clean Cu(111) single-crystal surface, ordered monolayer of the thiol C8H18S (R-SH → RS* + ½ H2, R = octyl), molecules packed at 3.64 per nm², 1 to a cell
functional: r2SCAN+rVV10 on rev-vdW-DF2 geometries
remark: this kind of calculation missed its lab check; without the metal adatoms that real thiolates bind; such changes were mostly too negative
change in work function on coating: -1.05 eV